Crystal & Symmetry & Case & Functional & Remark & Result \\
\hline
Cs$_{3}$CdCl$_{5}$ & #140 & (110) facet, outermost layer Cs$_{2}$Cl$_{2}$, subsurface CsCl$_{2}$, from the bulk band edges & HSE06 & - & VBM depth below vacuum 6.86 eV \\
BaCaGa$_{4}$O$_{8}$ & #44 & Ho$_\text{Ca}$ defect & HSE06 & 4f levels left out & donor level (1+/0) above E$_{v}$ 4.89 eV; donor ionization energy (1+/0) 0.04 eV \\